First-principles data

intermediate in the gas-phase ligand-exchange reaction RhCl(PF3)2 + Al(C2H5)3 → Rh(C2H5)(PF3)2 + Al(C2H5)2Cl, S = 0, new bonds formed and old bonds not yet broken
functional: r2SCAN-D4//ωB97X-D3(BJ)
remark: not checked against measurements
relative enthalpy at 298 K (vs. separated reactants): -171.7 kJ mol⁻¹

reactant-side complex (gas-phase ligand exchange, YCl3 + SiH3N(CH3)2 → Y(N(CH3)2)Cl2 + SiH3Cl), 2S+1 = 1
functional: r2SCAN-D4//ωB97X-D3(BJ)
remark: not checked against measurements
relative enthalpy at 298 K (vs. separated reactants): -137.5 kJ mol⁻¹

reactant complex of the gas-phase insertion WH2Cp2 + SiF2 → WH(SiHF2)Cp2, 2S+1 = 1
functional: ωB97M-V//ωB97X-D3(BJ)
remark: not checked against measurements
relative enthalpy at 298 K (vs. separated reactants): -47.7 kJ mol⁻¹

reactant complex of the gas-phase ligand exchange MoO2(acac)2 + Al(CH3)3 → MoO2(acac)(CH3) + Al(acac)(CH3)2, singlet; acac: acetylacetonate
functional: ωB97M-V//ωB97X-D3(BJ) (ωB97X-V for some structures)
remark: not checked against measurements
relative enthalpy at 298 K (vs. separated reactants): -100.3 kJ mol⁻¹

product complex of the gas-phase abstraction Cu(dmap)2 + OH → Cu(CH3N(CH2)CH2CH(CH3)O)(dmap) + H2O, singlet; dmap: 1-dimethylamino-2-propoxide
functional: PBE0-D3(BJ)//ωB97X-D3(BJ)
remark: not checked against measurements
relative enthalpy at 298 K (vs. separated reactants): -216.9 kJ mol⁻¹

prereaction complex for the ligand exchange TaHF4(g) + AlH3(g) → TaH2F3(g) + AlH2F(g), 2S+1 = 1
functional: PW6B95-D3(BJ)//ωB97X-D3(BJ)
remark: not checked against measurements
relative enthalpy at 298 K (vs. separated reactants): -110.4 kJ mol⁻¹

gas-phase complex formed between ZrF4 and (CH3)2NNH2 before protolysis releases HF and leaves Zr(CH3N(CH3)NH)F3, 2S+1 = 1
functional: ωB97M-V//ωB97X-D3(BJ)
remark: not checked against measurements
relative enthalpy at 298 K (vs. separated reactants): -108.8 kJ mol⁻¹

product complex of the gas-phase ligand exchange Rh(Me-amd)(CO)2 + SiH2Cl2 → RhCl(CO)2 + SiH2ClN(C(CH3)(NCH3))(CH3), singlet; Me-amd: N,N'-dimethylacetamidinate
functional: ωB97M-V//ωB97X-D3(BJ)
remark: not checked against measurements
relative enthalpy at 298 K (vs. separated reactants): -83.0 kJ mol⁻¹

intermediate of the gas-phase ligand exchange Hf(N(CH3)2)3Cp + AlH3 → HfH(N(CH3)2)3 + AlH2Cp, S = 0, new bonds formed and old bonds not yet broken
functional: PW6B95-D3(BJ)//ωB97X-D3(BJ)
remark: not checked against measurements
relative enthalpy at 298 K (vs. separated reactants): -28.0 kJ mol⁻¹

gas-phase complex formed between Ga(CH3)3 and (CH3)2NNH2 before protolysis releases CH4 and leaves Ga(CH3N(CH3)NH)(CH3)2, 2S+1 = 1
functional: ωB97M-V//ωB97X-D3(BJ)
remark: not checked against measurements
relative enthalpy at 298 K (vs. separated reactants): -86.3 kJ mol⁻¹

reactant complex for gas-phase abstraction from WO2Cl2 by SiCl3 to give WO2Cl and SiCl4, in the doublet electronic state
functional: PW6B95-D3(BJ)//ωB97X-D3(BJ)
remark: not checked against measurements; strong spin-orbit coupling is left out
relative enthalpy at 298 K (vs. separated reactants): -17.6 kJ mol⁻¹

encounter complex in the gas-phase protolytic reaction of MoO(CH3O)2Cl2 with CH3OH yielding MoO(CH3O)3Cl and HCl, 2S+1 = 1
functional: PW6B95-D3(BJ)//ωB97X-D3(BJ)
remark: not checked against measurements
relative enthalpy at 298 K (vs. separated reactants): -46.6 kJ mol⁻¹

gas-phase complex formed between MoBr4 and CH3CH(CH3)OH before protolysis releases HBr and leaves Mo(CH3CH(CH3)O)Br3, total spin 1
functional: PW6B95-D3(BJ)//ωB97X-D3(BJ)
remark: not checked against measurements
relative enthalpy at 298 K (vs. separated reactants): -72.4 kJ mol⁻¹

encounter complex in the gas-phase protolytic reaction of Mo(OH)Cl4 with H2O yielding Mo(OH)2Cl3 and HCl, in the doublet electronic state
functional: PBE0-D3(BJ)//ωB97X-D3(BJ)
remark: not checked against measurements
relative enthalpy at 298 K (vs. separated reactants): -52.3 kJ mol⁻¹

product complex for the gas-phase protonolysis reaction TiHBr3 + H2 → TiH2Br2 + HBr, 2S+1 = 1
functional: ωB97M-V//ωB97X-D3(BJ)
remark: not checked against measurements
relative enthalpy at 298 K (vs. separated reactants): 147.1 kJ mol⁻¹

reactant complex of the gas-phase protolysis Ir(Me-amd)(CO)2 + HCOOH → Ir(HCOO)(CO)2 + HMe-amd, singlet; HMe-amd: N,N'-dimethylacetamidine, Me-amd: N,N'-dimethylacetamidinate
functional: r2SCAN-D4//ωB97X-D3(BJ)
remark: not checked against measurements
relative enthalpy at 298 K (vs. separated reactants): -45.3 kJ mol⁻¹